Relaxed structures from a DFT study of the P vacancy at the perfect screw dislocation in InP (F-43m)

They can include metastable forms and reference structures, such as a clean host or a free molecule. Learned potentials proposed many of the starting structures, and made any amorphous part.

The defect in the dipole's cell (In288P287, charge +2), relaxed in r2SCAN:
575
Lattice="22.1075 -20.4519 2.0873 21.4886 20.4519 -2.0897 0 0 16.707" pbc="T T T"
In 31.327 10.643 -1.031
P 14.398 9.726 -0.798
P 28.911 9.817 -0.812
In 14.391 7.167 -0.709
P 19.254 6.379 -0.552
P 26.51 6.43 -0.634
P 21.65 9.807 -0.576
In 16.806 10.592 -0.636
In 24.061 10.676 -0.626
P 16.802 13.15 -0.591
In 26.462 14.103 -0.645
In 21.66 7.251 -0.541
P 24.049 13.235 -0.54
In 19.207 14.024 -0.502
P 19.178 16.579 -0.323
In 21.576 17.464 -0.313
P 39.939 -0.477 0.049
In 42.333 0.417 0.04
P 21.47 20.01 -0.011
In 34.832 0.337 0.054
In 6.009 0.495 0.111
P 26.796 -3.771 0.401
In 14.698 -3.071 0.412
P 5.912 3.036 0.419
In 29.196 -2.864 0.503
In 37.414 3.766 0.461
P 35.001 2.889 0.641
P 12.346 -4.042 0.739
In 8.323 3.846 0.68
In 12.286 -6.561 0.819
P 8.328 6.415 0.784
P 31.637 -7.211 0.866
In 32.564 7.217 0.898
P 10.75 9.776 1.02
P 32.552 9.778 1.02
In 30.178 3.758 1.123
In 10.746 7.208 1.131
P 9.838 -7.25 1.181
In 34.042 -6.389 1.248
P 30.165 6.338 1.171
In 13.174 10.582 1.252
In 27.7 10.692 1.299
P 33.995 -3.76 1.372
P 13.229 2.892 1.375
P 15.616 6.341 1.415
P 25.284 9.836 1.447
P 27.697 13.256 1.406
P 11.145 -0.609 1.522
In 18.025 7.204 1.521
In 25.286 7.278 1.456
P 18.018 9.763 1.468
In 20.427 10.634 1.515
In 15.587 14.004 1.485
P 4.937 -3.788 1.648
In 7.335 -2.878 1.565
P 27.766 3.012 1.556
In 15.626 3.781 1.575
P 22.878 6.409 1.552
P 20.412 13.191 1.586
In 22.82 14.064 1.568
In 36.447 -2.999 1.675
P 20.5 2.969 1.719
In 22.898 3.855 1.692
In 27.924 0.479 1.846
P 22.78 16.618 1.759
P 25.509 -0.401 2.017
In 13.456 0.384 2.001
In 20.603 0.425 2.042
P 18.211 -0.461 2.103
P 36.229 -0.463 2.074
In 38.678 0.4 2.132
In 2.364 0.453 2.091
P 7.224 -0.356 2.178
P 20.794 -17.486 2.413
In 23.197 -16.602 2.417
P 23.132 -3.82 2.385
In 18.284 -3.012 2.382
In 25.535 -2.94 2.437
P 15.886 -3.889 2.525
P 38.648 2.938 2.517
In 4.712 3.874 2.524
P 23.179 -14.045 2.569
In 18.334 -13.251 2.611
In 25.587 -13.177 2.647
In 20.743 -9.817 2.617
P 20.742 -7.255 2.559
In 23.148 -6.38 2.567
P 15.922 -14.122 2.716
P 18.335 -10.69 2.671
P 25.591 -10.613 2.674
P 28.008 -7.177 2.726
In 15.894 -6.446 2.666
P 30.45 -3.753 2.722
In 11.033 -3.016 2.698
In 27.998 -9.742 2.817
P 9.55 3.124 2.841
In 33.845 3.795 2.818
In 13.487 -9.858 2.883
P 13.489 -7.303 2.921
In 30.428 -6.34 2.917
P 33.784 6.353 2.95
In 9.474 0.587 3.091
In 31.333 10.664 3.141
P 35.288 -7.306 3.316
In 8.626 -6.331 3.313
P 31.376 3.11 3.301
P 11.984 6.345 3.269
In 28.932 7.237 3.28
P 28.921 9.805 3.345
In 11.986 3.773 3.391
P 14.381 9.763 3.388
P 8.658 -3.756 3.517
P 26.513 6.42 3.527
In 14.393 7.197 3.474
In 16.797 10.606 3.543
In 24.055 10.667 3.548
In 26.457 14.094 3.524
In 32.801 -3.062 3.571
In 26.522 3.868 3.649
P 19.244 6.36 3.625
In 21.65 7.237 3.635
P 21.646 9.796 3.6
P 16.784 13.167 3.591
P 24.046 13.225 3.634
P 37.673 -3.891 3.732
P 16.854 2.922 3.71
In 19.193 14.035 3.681
In 3.694 -2.952 3.783
P 24.125 3 3.786
In 19.261 3.802 3.78
In 40.075 -3.012 3.863
P 19.151 16.592 3.866
In 21.555 17.472 3.875
P 21.847 -0.438 4.124
P 28.936 -0.418 4.109
In 16.897 0.384 4.128
In 24.234 0.455 4.065
In 31.11 0.783 4.114
P 14.459 -0.484 4.246
P 39.98 -0.464 4.154
P 3.517 -0.417 4.174
In 42.376 0.419 4.187
P 21.439 20.018 4.195
In 35.306 0.418 4.32
In 5.892 0.454 4.253
In 21.902 -2.984 4.448
P 24.417 -17.452 4.487
In 19.572 -16.644 4.525
P 19.506 -3.867 4.475
In 19.524 -6.423 4.644
P 26.742 -3.791 4.588
In 14.631 -3.03 4.586
P 5.936 3.017 4.598
P 19.554 -14.086 4.685
P 26.799 -14.022 4.741
In 21.962 -13.211 4.664
P 21.957 -10.651 4.709
P 17.121 -7.295 4.738
P 24.36 -7.221 4.678
In 29.154 -2.957 4.728
In 37.447 3.797 4.659
In 14.718 -13.27 4.838
In 17.123 -9.851 4.772
In 24.366 -9.783 4.75
In 26.767 -6.355 4.783
In 29.208 -13.175 4.927
P 14.717 -10.719 4.929
P 29.208 -10.617 4.921
P 12.191 -3.775 4.887
P 33.016 -0.658 4.853
P 35.041 2.917 4.856
In 8.32 3.961 4.902
P 31.636 -7.256 5.045
In 12.229 -6.369 4.986
P 8.313 6.495 4.975
In 32.567 7.23 5.083
In 31.629 -9.819 5.156
P 10.751 9.786 5.201
P 32.55 9.79 5.192
In 10.753 7.222 5.307
P 9.832 -7.22 5.359
In 34.081 -6.574 5.418
P 30.132 6.457 5.388
P 34.145 -4.048 5.515
In 30.083 3.927 5.475
In 13.17 10.593 5.472
In 27.692 10.679 5.456
P 13.214 2.828 5.588
P 15.609 6.317 5.588
In 25.287 7.266 5.627
P 18.016 9.757 5.639
P 25.28 9.824 5.617
P 27.681 13.239 5.577
In 7.356 -2.923 5.717
P 22.879 6.4 5.723
In 18.019 7.194 5.698
In 20.426 10.631 5.69
In 15.575 13.992 5.687
In 22.825 14.067 5.741
P 4.943 -3.803 5.819
P 27.703 3.031 5.764
In 15.615 3.75 5.764
P 20.416 13.192 5.757
In 36.501 -3.07 5.853
P 20.502 2.965 5.888
In 22.901 3.845 5.866
P 22.79 16.625 5.93
In 9.448 0.55 6.048
In 27.696 0.498 6.149
P 18.209 -0.476 6.193
P 25.34 -0.416 6.226
In 20.595 0.417 6.167
P 36.561 -0.537 6.277
P 7.105 -0.416 6.307
In 38.897 0.402 6.32
In 2.35 0.45 6.31
In 13.357 0.346 6.436
In 18.269 -3.021 6.537
P 20.8 -17.487 6.586
In 23.201 -16.608 6.589
P 23.101 -3.834 6.572
In 25.497 -2.952 6.631
P 23.181 -14.052 6.744
P 20.73 -7.26 6.745
P 15.873 -3.903 6.655
P 38.687 2.932 6.692
In 4.708 3.871 6.677
In 18.341 -13.241 6.791
In 25.588 -13.183 6.826
In 20.74 -9.818 6.799
In 15.891 -6.458 6.824
In 23.135 -6.39 6.751
P 15.931 -14.103 6.908
P 18.332 -10.684 6.856
P 25.58 -10.625 6.851
P 27.983 -7.217 6.897
P 30.42 -3.832 6.883
In 13.484 -9.854 7.021
In 27.992 -9.778 6.99
P 13.478 -7.298 7.017
P 9.538 2.987 6.97
In 33.738 3.78 7.021
In 30.399 -6.393 7.085
In 11.04 -3.125 7.13
P 32.978 -0.673 7.084
P 33.769 6.345 7.129
In 31.326 10.652 7.324
P 11.969 6.339 7.443
In 8.605 -6.353 7.501
In 32.846 -3.19 7.512
P 31.328 2.948 7.469
In 11.939 3.772 7.544
In 28.889 7.31 7.496
P 28.9 9.855 7.532
P 35.269 -7.3 7.576
P 11.149 -0.609 7.612
In 14.391 7.166 7.649
P 14.397 9.725 7.565
P 8.61 -3.794 7.728
P 26.493 6.434 7.717
In 16.804 10.593 7.723
In 24.065 10.67 7.723
In 26.464 14.098 7.702
P 19.26 6.372 7.801
In 21.668 7.242 7.813
P 21.654 9.8 7.775
P 16.796 13.153 7.773
P 24.052 13.229 7.809
P 16.893 2.933 7.894
In 26.496 3.883 7.87
In 19.201 14.026 7.857
P 37.65 -3.906 7.968
In 3.706 -2.94 7.953
P 24.1 3.002 7.981
In 19.29 3.819 7.96
P 19.163 16.581 8.043
In 21.563 17.463 8.049
In 40.047 -3.018 8.067
P 28.876 -0.435 8.233
P 21.745 -0.44 8.318
In 35.16 0.334 8.256
In 17.116 0.405 8.303
In 24.122 0.457 8.28
P 14.78 -0.529 8.398
P 39.959 -0.478 8.438
P 3.595 -0.401 8.361
In 42.347 0.414 8.415
P 21.449 20.007 8.38
In 6 0.493 8.47
In 31.21 0.541 8.496
In 21.867 -2.986 8.627
P 24.411 -17.451 8.668
In 19.594 -16.63 8.705
P 19.469 -3.866 8.652
In 21.969 -13.211 8.84
In 19.504 -6.423 8.823
P 26.724 -3.815 8.757
In 14.701 -3.07 8.765
P 5.91 3.034 8.776
In 37.409 3.757 8.808
P 19.563 -14.079 8.861
P 26.802 -14.022 8.921
P 21.958 -10.655 8.886
In 24.365 -9.789 8.929
P 17.096 -7.288 8.919
P 24.353 -7.232 8.856
In 29.122 -2.935 8.852
In 14.698 -13.254 9.021
In 17.105 -9.848 8.954
In 26.76 -6.37 8.954
P 35.004 2.838 8.981
In 8.321 3.844 9.035
In 29.205 -13.155 9.138
P 14.688 -10.691 9.106
P 29.211 -10.6 9.112
P 12.349 -4.04 9.092
P 8.327 6.413 9.141
P 31.629 -7.236 9.225
In 12.288 -6.557 9.173
In 31.638 -9.804 9.341
In 32.56 7.237 9.261
P 10.751 9.773 9.377
P 32.554 9.797 9.375
P 9.839 -7.242 9.533
P 30.122 6.484 9.547
In 10.746 7.206 9.487
In 34.02 -6.386 9.615
In 30.124 3.949 9.564
In 13.172 10.587 9.615
P 33.972 -3.798 9.75
P 13.233 2.891 9.731
In 27.697 10.702 9.659
P 15.62 6.338 9.769
In 25.289 7.28 9.822
P 18.023 9.759 9.821
P 25.285 9.838 9.803
P 27.699 13.264 9.76
In 15.578 14.014 9.849
In 7.336 -2.878 9.917
P 11.152 -0.608 9.876
P 27.742 3.017 9.928
In 15.632 3.778 9.931
P 22.883 6.405 9.911
In 18.031 7.2 9.874
In 20.432 10.629 9.867
P 20.417 13.187 9.937
In 22.824 14.06 9.919
P 4.939 -3.792 9.998
In 36.405 -3.024 10.039
P 20.505 2.966 10.083
In 22.904 3.849 10.07
P 22.782 16.614 10.111
In 27.672 0.46 10.287
P 25.312 -0.421 10.395
In 13.465 0.383 10.356
In 20.605 0.423 10.427
P 18.213 -0.463 10.469
P 36.186 -0.495 10.462
P 7.226 -0.357 10.531
In 2.347 0.449 10.462
In 38.63 0.377 10.512
P 23.088 -3.84 10.741
In 18.284 -3.013 10.742
P 20.801 -17.488 10.772
In 23.202 -16.603 10.775
In 25.482 -2.953 10.792
P 23.179 -14.048 10.925
P 20.724 -7.267 10.915
In 23.128 -6.395 10.923
P 15.886 -3.888 10.881
P 38.638 2.923 10.864
In 4.71 3.874 10.881
In 18.33 -13.258 10.965
In 25.586 -13.181 11.003
P 18.327 -10.698 11.026
P 25.586 -10.619 11.029
In 20.734 -9.826 10.973
In 15.895 -6.444 11.023
P 30.427 -3.773 11.026
P 15.92 -14.132 11.067
P 27.996 -7.189 11.075
In 11.038 -3.014 11.052
In 13.49 -9.85 11.24
In 27.993 -9.75 11.17
P 9.55 3.124 11.195
In 33.791 3.782 11.165
P 13.491 -7.296 11.276
In 30.412 -6.342 11.259
P 33.792 6.349 11.291
In 9.477 0.588 11.442
In 31.285 0.576 11.354
In 31.336 10.677 11.499
P 31.355 3.114 11.609
P 11.985 6.346 11.624
P 35.283 -7.303 11.677
In 8.629 -6.326 11.667
In 11.987 3.773 11.745
In 28.92 7.286 11.691
P 14.385 9.761 11.742
P 28.917 9.845 11.72
In 14.395 7.195 11.826
P 8.662 -3.753 11.869
In 32.744 -2.918 11.866
P 26.513 6.431 11.899
In 16.801 10.605 11.894
In 24.059 10.667 11.905
P 16.79 13.166 11.941
In 26.462 14.092 11.883
In 26.544 3.874 12.024
P 19.248 6.358 11.98
In 21.655 7.237 11.993
P 21.65 9.795 11.954
P 24.051 13.224 11.987
In 19.199 14.034 12.03
P 37.643 -3.88 12.109
In 3.697 -2.957 12.135
P 16.858 2.921 12.068
In 19.266 3.801 12.142
In 40.045 -3.01 12.227
P 24.142 3.004 12.167
P 19.154 16.591 12.211
In 21.557 17.47 12.224
P 29.024 -0.33 12.337
P 3.521 -0.422 12.53
P 21.852 -0.432 12.524
In 16.903 0.385 12.493
In 24.241 0.463 12.514
P 21.434 20.016 12.541
P 14.464 -0.482 12.604
P 39.893 -0.468 12.565
In 42.307 0.412 12.568
In 5.894 0.454 12.606
In 35.033 0.325 12.705
P 24.414 -17.454 12.847
P 19.506 -3.866 12.838
In 21.903 -2.98 12.818
In 19.56 -16.651 12.876
P 26.727 -3.785 12.928
In 14.636 -3.028 12.943
In 29.101 -2.84 12.935
P 19.55 -14.092 13.038
In 21.958 -13.214 13.018
P 24.359 -7.219 13.031
In 19.525 -6.421 13.003
P 5.937 3.018 12.953
In 37.414 3.771 12.996
P 26.8 -14.021 13.098
P 21.955 -10.653 13.064
In 17.125 -9.851 13.129
In 24.364 -9.781 13.104
P 17.122 -7.295 13.095
In 26.766 -6.345 13.125
P 32.686 -0.606 13.07
In 14.718 -13.272 13.19
P 12.194 -3.77 13.242
P 35.018 2.882 13.18
In 29.208 -13.171 13.282
P 14.72 -10.719 13.282
P 29.211 -10.611 13.274
In 12.233 -6.363 13.342
In 8.321 3.964 13.256
P 8.315 6.499 13.329
P 31.641 -7.241 13.389
In 32.566 7.232 13.421
In 31.632 -9.807 13.508
P 32.555 9.792 13.542
P 10.753 9.795 13.553
P 9.834 -7.209 13.715
P 30.153 6.418 13.742
In 10.754 7.228 13.659
In 34.079 -6.524 13.763
P 34.115 -3.975 13.815
In 30.172 3.86 13.763
In 13.171 10.601 13.817
In 27.693 10.684 13.837
P 13.212 2.828 13.941
P 15.61 6.316 13.94
P 27.681 13.243 13.944
In 18.019 7.195 14.048
In 25.289 7.273 13.993
P 18.019 9.757 13.99
P 25.28 9.83 13.981
In 20.428 10.632 14.041
In 15.584 13.998 14.032
In 7.361 -2.923 14.069
P 27.774 3.031 14.12
In 15.612 3.75 14.116
P 22.881 6.407 14.086
P 20.421 13.191 14.106
In 22.83 14.067 14.093
P 4.949 -3.805 14.171
In 36.468 -3.027 14.227
In 22.907 3.853 14.231
P 20.508 2.969 14.252
P 22.798 16.624 14.276
In 9.452 0.552 14.398
In 27.968 0.495 14.5
P 18.217 -0.471 14.562
P 25.532 -0.373 14.611
In 20.604 0.422 14.555
P 36.31 -0.516 14.732
P 7.111 -0.416 14.657
In 38.702 0.38 14.716
In 2.346 0.451 14.659
In 13.352 0.346 14.789
P 20.783 -17.49 14.942
In 23.188 -16.611 14.945
P 23.136 -3.813 14.931
In 18.274 -3.016 14.899
P 15.878 -3.9 15.012
In 25.534 -2.915 14.987
P 38.652 2.926 15.045
In 4.706 3.874 15.029
P 23.179 -14.052 15.099
In 18.335 -13.247 15.144
P 20.744 -7.251 15.1
In 23.151 -6.373 15.106
In 25.587 -13.177 15.18
P 18.337 -10.686 15.211
P 25.586 -10.615 15.204
In 20.744 -9.812 15.154
P 27.994 -7.195 15.243
In 15.895 -6.455 15.18
P 30.386 -3.781 15.179
P 15.928 -14.119 15.256
In 27.999 -9.763 15.341
P 9.539 2.988 15.322
In 33.792 3.819 15.328
In 13.488 -9.852 15.373
P 13.482 -7.296 15.371
In 30.411 -6.37 15.423
In 11.039 -3.125 15.484
P 33.787 6.372 15.47
P 31.445 2.833 15.722
In 32.8 -3.34 15.843
In 31.959 0.234 15.783
P 11.969 6.341 15.794
P 35.275 -7.286 15.909
In 8.606 -6.352 15.86
In 11.938 3.774 15.895
In 28.926 7.261 15.851
P 11.146 -0.61 15.965
P 8.609 -3.793 16.085
P 16.887 2.936 16.246
In 26.523 3.877 16.184
P 37.656 -3.899 16.308
In 3.713 -2.939 16.303
P 24.127 3.002 16.333
In 19.282 3.826 16.31
In 40.056 -3.019 16.413
P 29.393 -0.358 16.572
In 24.231 0.455 16.636
P 3.606 -0.4 16.701
P 21.825 -0.423 16.679
In 17.102 0.409 16.656
P 14.771 -0.53 16.752
P 24.408 -17.45 17.02
P 19.493 -3.853 17.008
In 21.894 -2.972 16.984
In 19.567 -16.642 17.057
P 19.557 -14.086 17.215
In 21.964 -13.209 17.192
P 21.967 -10.648 17.239
P 24.383 -7.208 17.208
In 19.516 -6.412 17.177
P 26.804 -14.018 17.273
In 17.114 -9.84 17.306
In 24.375 -9.772 17.282
P 17.108 -7.279 17.273
In 26.793 -6.336 17.308
In 14.715 -13.243 17.367
In 29.207 -13.148 17.491
P 14.698 -10.682 17.458
P 29.216 -10.588 17.464
In 31.643 -9.79 17.691
